First-principles data

crystal & space group & theory & remark & mixing energy relative to CdO and ZnO in the Fm-3m structure [meV/atom] \\
\hline
cubic ZnCd3O4 & Pm-3m & DFT (r2SCAN) & doubtful: the cell and its end members may not have kept one structure & 77.50 \\